compound  symmetry  case  method  remark  result
MnCd3Se4  P-42m, No. 111  -  PBEsol+DMFT  -  largest lasting moment of a d shell in the paramagnet 4.786 μB; largest instantaneous moment of a d shell 4.808 μB
NiIn2  Fm-3m, No. 225  +1% biaxial strain in the (001) plane  PBEsol+DMFT  -  largest lasting moment of a d shell in the paramagnet 0.042 μB; largest instantaneous moment of a d shell 0.948 μB; mass enhancement of the quasiparticles 1.153
Ta5Mo  P4/mmm, No. 123  -  PBEsol+DMFT  -  largest lasting moment of a d shell in the paramagnet 0.119 μB; largest instantaneous moment of a d shell 1.721 μB; mass enhancement of the quasiparticles 1.020
Hf2VSe4Te2  P3m1, No. 156  -  PBEsol+DMFT  -  largest lasting moment of a d shell in the paramagnet 1.434 μB; largest instantaneous moment of a d shell 2.230 μB; mass enhancement of the quasiparticles 2.478
Fe2Ga2S5  P-3m1, No. 164  -  PBEsol+DMFT  not the ground state  largest lasting moment of a d shell in the paramagnet 3.767 μB; largest instantaneous moment of a d shell 3.804 μB
CrFe2ZnN  P4/mmm, No. 123  -  PBEsol+DMFT  -  largest lasting moment of a d shell in the paramagnet 1.590 μB; largest instantaneous moment of a d shell 2.543 μB; mass enhancement of the quasiparticles 3.470
Fe6InSi  P4/mmm  -  PBEsol+DMFT  -  largest lasting moment of a d shell in the paramagnet 2.420 μB; largest instantaneous moment of a d shell 2.659 μB
Zr2VS2Se4  P3m1, No. 156  -  PBEsol+DMFT  -  largest lasting moment of a d shell in the paramagnet 1.202 μB; largest instantaneous moment of a d shell 2.033 μB; mass enhancement of the quasiparticles 2.135
Ni2RhAl  P4/mmm  on the lattice of Pt2RhAl  PBEsol+DMFT  -  largest lasting moment of a d shell in the paramagnet 0.388 μB; largest instantaneous moment of a d shell 1.183 μB; mass enhancement of the quasiparticles 2.258
V3Mo2  I4/mmm, No. 139  on the lattice of Ti3Mo2  PBEsol+DMFT  -  largest lasting moment of a d shell in the paramagnet 0.329 μB; largest instantaneous moment of a d shell 1.942 μB; mass enhancement of the quasiparticles 1.286
Ti3InO  Pm-3m, No. 221  -  PBEsol+DMFT  -  largest lasting moment of a d shell in the paramagnet 0.461 μB; largest instantaneous moment of a d shell 1.679 μB; mass enhancement of the quasiparticles 1.510
Ru4NiAl5  P4/mmm, No. 123  -  PBEsol+DMFT  -  largest lasting moment of a d shell in the paramagnet 0.137 μB; largest instantaneous moment of a d shell 1.401 μB; mass enhancement of the quasiparticles 1.194
NiO2F2  P-1  -2.4% uniaxial strain along [010]  PBEsol+DMFT  -  largest lasting moment of a d shell in the paramagnet 0.064 μB; largest instantaneous moment of a d shell 1.326 μB
Ba2Cu3O5  Cmmm, No. 65  -  PBEsol+DMFT  -  largest lasting moment of a d shell in the paramagnet 0.364 μB; largest instantaneous moment of a d shell 0.908 μB; mass enhancement of the quasiparticles 3.249
Zr3NiO  Cmcm, No. 63  +2% biaxial strain in the (001) plane  PBEsol+DMFT  -  largest lasting moment of a d shell in the paramagnet 0.051 μB; largest instantaneous moment of a d shell 1.061 μB; mass enhancement of the quasiparticles 1.060
CsCoS2  Immm  -  PBEsol+DMFT  -  largest lasting moment of a d shell in the paramagnet 0.697 μB; largest instantaneous moment of a d shell 1.671 μB; mass enhancement of the quasiparticles 1.679